Computed values

Within r2SCAN, the (1 0 0) surface of intermetallic Ti2NiZn5 (No. 139) (3.8 Å film) is found to have a surface energy of 1.5 J m⁻².